Calculated properties

HfAl<sub>2</sub>O<sub>5</sub> with an amorphous structure, reaction Hf-O + H2 → Hf-H + H-O of one molecule with one Hf-O bond, at one 2.09 Å bond picked for a low transition state, with the attacked Hf bonded to 6 O, and the leaving O to 2 Al and 1 Hf at angles of 99° and 111° to the bond, at the transition state; r2SCAN+rVV10 (remark: a learned potential made the glass; other bonds change too; the attacked bond doesn't fully break); leaving-group distance d(Hf–O_lg) at the attacked Hf 2.27 Å; Hf–H distance (attacked atom to the molecule's attacking atom) 2.83 Å; d(H_attacking–H_transferred) 1.22 Å; separation between the departing oxygen and the hydrogen being transferred 1.03 Å